First-principles data

formula, space group, functional, E_form [eV atom⁻¹]
KLaO2, P63/mmc, LDA, -3.0
CsKLi2Se2, P4mm, PBEsol, -1.2